First-principles data

Within evGW0@r2SCAN, Bi2CdTe2Se2 [C2, no. 5] is found to have a calculated electronic band gap of 0.53 eV.